Computed values

r2SCAN meta-GGA gives CuAu3H [P4/nmm] a volume of 13.6 Å³ per atom.
r2SCAN meta-GGA gives VP4 [C2/c, #15] a calculated band gap of 0.29 eV.
G0W0@r2SCAN gives ordered Hf0.25Ti0.75O2 [Cm, #8] (gap: G0W0) a calculated least direct gap by G0W0, before the exciton of 4.47 eV.
r2SCAN meta-GGA gives the (001) surface of ZrCu6Ga6 [Immm] a surface energy of 1.44 J/m².
r2SCAN+rVV10 predicts that CaAg [Cmcm, #63] has a calculated band gap of 0.00 eV.
r2SCAN meta-GGA gives NaTlAl2(CN2)4 [P21212, #18] a volume of 11.9 Å³ per atom.
r2SCAN meta-GGA predicts that PbNb2O6 [P-31c] has an energy of formation of -2.59 eV per atom.
r2SCAN meta-GGA predicts that YTiRuO6 [Pmn21, #31] (remark: without LO-TO splitting) has a top optical phonon of 811 cm⁻¹.